| Formula | Symmetry | Theory | Largest lasting magnetic moment of any d shell in the paramagnetic regime [Bohr magnetons] | Maximum short-time (τ = 0) d-shell moment [Bohr magnetons] |
|---|---|---|---|---|
| ordered Hf0.8Ti0.2S2 | P-3m1, no. 164 | PBEsol+DMFT | 0.000 | 1.381 |